PBEsol on HSE06 geometries gives the Mn_Ga–P_N center in GaN (charge +1, spin 3/2, about Cs symmetry, nucleus: Ga with 4 N at 1.93 to 1.98 Å, 3.28 Å from the atom with the most spin, mean of 2 alike) (remark: the isotropic part lacks core polarization) an isotropic ⁶⁹Ga hyperfine coupling a of 35.7 MHz and an axial ⁶⁹Ga hyperfine coupling b (A∥ = a + 2b) of 2.04 MHz.